{"compound": "PtBe4Al", "space_group": "P-6m2", "method": "r2SCAN", "theoretical density [g cm⁻³]": 6.50, "E_hull (compound itself excluded from the hull) [meV atom⁻¹]": 137, "cohesive energy of the solid [eV/atom]": 4.43, "density of states at the Fermi level [per eV per atom]": 0.11}
{"compound": "WTc4Si3", "space_group": "I4/mcm", "method": "r2SCAN", "incompressibility [GPa]": 280}